We ran r2SCAN+rVV10 on the (013) surface plane of RbCuSe4 (rubidium copper selenide) (P212121) and found that its E_surf is 0.34 J/m2.